Simulation summary

## Y2HfTaN4 (P2/m)
DFT-r2SCAN results
absorption of a small sphere in water (400 to 700 nm): 52 μm²/μm³
absorption of a small sphere in water (700 to 1350 nm): 2.9 μm²/μm³

## La2ScAgO (P4/mmm)
DFT-r2SCAN results
absorption of a small sphere in water (400 to 700 nm): 27 μm²/μm³
absorption of a small sphere in water (700 to 1350 nm): 6.6 μm²/μm³

## Sc2GeTe (R3m)
DFT-r2SCAN results
absorption of a small sphere in water (400 to 700 nm): 13 μm²/μm³
absorption of a small sphere in water (700 to 1350 nm): 4.8 μm²/μm³

## HfNb2Mo (P4/mmm)
DFT-r2SCAN results
absorption of a small sphere in water (400 to 700 nm): 12 μm²/μm³
absorption of a small sphere in water (700 to 1350 nm): 4.4 μm²/μm³

## La6Ru2In (C2/m)
DFT-r2SCAN results
absorption of a small sphere in water (400 to 700 nm): 14 μm²/μm³
absorption of a small sphere in water (700 to 1350 nm): 5.0 μm²/μm³

## CaFe5As3 (P2_1/m)
DFT-r2SCAN results
absorption of a small sphere in water (400 to 700 nm): 17 μm²/μm³
absorption of a small sphere in water (700 to 1350 nm): 5.3 μm²/μm³

## BaRhAuBi2 (P2_1/m)
r2SCAN+rVV10 results
absorption of a small sphere in water (400 to 700 nm): 23 μm²/μm³
absorption of a small sphere in water (700 to 1350 nm): 7.3 μm²/μm³

## Sr4Pd (I4/mmm)
r2SCAN+rVV10 results
absorption of a small sphere in water (400 to 700 nm): 62 μm²/μm³
absorption of a small sphere in water (700 to 1350 nm): 6.8 μm²/μm³

## V2MoRu (P4/mmm)
DFT-r2SCAN results
absorption of a small sphere in water (400 to 700 nm): 8.2 μm²/μm³
absorption of a small sphere in water (700 to 1350 nm): 3.1 μm²/μm³

## CoIrSb2 (P-3m1)
DFT-r2SCAN results
absorption of a small sphere in water (400 to 700 nm): 18 μm²/μm³
absorption of a small sphere in water (700 to 1350 nm): 6.6 μm²/μm³

## Ag2Sb3Te3Se2 (I4/mmm)
r2SCAN+rVV10 results
absorption of a small sphere in water (400 to 700 nm): 15 μm²/μm³
absorption of a small sphere in water (700 to 1350 nm): 2.9 μm²/μm³

## Ti2PdPt5 (Pbam)
DFT-r2SCAN results
absorption of a small sphere in water (400 to 700 nm): 6.2 μm²/μm³
absorption of a small sphere in water (700 to 1350 nm): 2.1 μm²/μm³

## Cu5Au6Zn (P2/m)
DFT-r2SCAN results
absorption of a small sphere in water (400 to 700 nm): 30 μm²/μm³
absorption of a small sphere in water (700 to 1350 nm): 1.0 μm²/μm³

## Ca2Rh3Si5 (C2/c)
DFT-r2SCAN results
absorption of a small sphere in water (400 to 700 nm): 18 μm²/μm³
absorption of a small sphere in water (700 to 1350 nm): 6.0 μm²/μm³

## YMgZn2Ga2 (P-3m1)
DFT-r2SCAN results
absorption of a small sphere in water (400 to 700 nm): 11 μm²/μm³
absorption of a small sphere in water (700 to 1350 nm): 5.6 μm²/μm³

## Ni4Pt5Ag (P4/mmm)
DFT-r2SCAN results
absorption of a small sphere in water (400 to 700 nm): 14 μm²/μm³
absorption of a small sphere in water (700 to 1350 nm): 3.2 μm²/μm³